First-principles data

We ran DFT (r2SCAN) on a (110) slab of chalcopyrite copper indium sulfide [I$\bar{4}$2d, No. 122] (9.9 Å thick film) and found that its E$_{vac}$ − E$_{CBM}$ is 4.40 eV. Experiment gives CuInS2 (chalcopyrite, I-42d) an electron affinity of 4.04 eV.
When a (010) slab of SiGe [Pmm2, No. 25] (H-passivated thin film, t = 21.8 Å) is calculated with DFT-LDA, the E$_{vac}$ − E$_{CBM}$ is 3.53 eV.
We ran r²SCAN+rVV10 on a 2D form of PtZrSn$_2$S$_4$Se$_4$ and found that its E$_{vac}$ − E$_{CBM}$ is 5.41 eV.
We ran rev-vdW-DF2 on a sheet of Sb2S3 [R-3m] (1 layer) and found that its E$_{vac}$ − E$_{CBM}$ is 5.32 eV.
We ran DFT (r2SCAN) on a (001) slab of scheelite-type thorium germanate (5.7 Å thick film) and found that its E$_{vac}$ − E$_{CBM}$ is 2.48 eV.
When a (001) slab of orthorhombic lanthanum lutetium oxide (11.6 Å thick film) is calculated with DFT (PBE), the E$_{vac}$ − E$_{CBM}$ is 1.90 eV.
When a sheet of HfZr3Se8 [P-3m1] (3 layers) is calculated with rev-vdW-DF2, the E$_{vac}$ − E$_{CBM}$ is 5.46 eV.
We ran DFT (PBEsol) on a (11$\bar{2}$0) slab of ZnHgTe$_2$ [R3m, No. 160] (6.7 Å thick film) and found that its E$_{vac}$ − E$_{CBM}$ is 3.96 eV.
When a (100) slab of InLuO$_3$ [C2/m, No. 12] (17.5 Å thick film) is calculated with PBE+D4, the E$_{vac}$ − E$_{CBM}$ is 4.27 eV.
When the (11-20) surface of Sn3SeTe2 [P-3m1] (8.7 Å film) is calculated with PBE+rVV10L, the E$_{vac}$ − E$_{CBM}$ is 4.03 eV.
When a 2D form of Bi$_2$Te$_3$ (bismuth(III) telluride) is calculated with HSE06@PBE, the E$_{vac}$ − E$_{CBM}$ is 4.10 eV.
We ran hybrid DFT (HSE06) on a (11$\bar{2}$0) slab of Zn$_2$STe [P3m1, No. 156] (4.0 Å thick film) and found that its E$_{vac}$ − E$_{CBM}$ is 2.56 eV.